Simulation summary

Crystal, Symmetry, Case, Functional, Result
monoclinic Pd8Pt2NbTa, "C2/m, no. 12", +1.5% [100] uniaxial strain, r²SCAN, unit-cell parameter a 7.988 Å; lattice constant b 7.906 Å; c-axis length 6.158 Å; D_calc 13.68 g/cm3; ⟨d_NN⟩ 2.733 Å; min. Pt–1NN distance 2.721 Å
AgInI4, I-4, at 3 GPa, HSE, unit-cell parameter a 6.049 Å; c-axis length 11.77 Å; D_calc 5.633 g/cm3; ⟨d_NN⟩ 2.725 Å; average nearest-neighbor distance at the 2-coordinate I site 2.747 Å